Computed values

compound	space group	method	D_calc [g/cm³]	decomposition energy (negative if stable) [meV atom⁻¹]	cohesive energy Ec [eV atom⁻¹]
Rb2ThF6	P-62m	DFT-r2SCAN	5.50	-25	5.29